DFT results

compound	symmetry	case	theory	result
YMg	Pm-3m	on the lattice of YZn	DFT (PBEsol)	mean distance to the nearest neighbour 3.050 Å; mean distance from the Mg site to its 8 nearest neighbours 3.050 Å
B2 PdCu	#221	+2% uniaxial strain along [110], other dimensions held	DFT (PBEsol)	mean distance to the nearest neighbour 2.565 Å; shortest distance from Cu to its first shell of neighbours 2.565 Å; longest distance from Cu to its first shell of neighbours 2.600 Å
PbHgO2	R-3m	on the lattice of BaHgO2	DFT (PBEsol)	mean distance to the nearest neighbour 2.166 Å; mean distance from the Pb site to its 6 nearest neighbours 2.658 Å
rhombohedral ScInN2	#166	+1.8% shear strain between [0001] and [1-100]	DFT (PBEsol)	mean distance to the nearest neighbour 2.244 Å; shortest distance from In to its first shell of neighbours 2.291 Å; longest distance from In to its first shell of neighbours 2.330 Å